Computed values

compound	space group	method	remark	energy of mixing from Bi2Se3 and Bi2S3 in the Pnma structure [meV/atom]
Bi<sub>2</sub>Se<sub>2</sub>S	Pnma, no. 62	r2SCAN	doubtful: the cell and its end members may not have kept one structure	7.716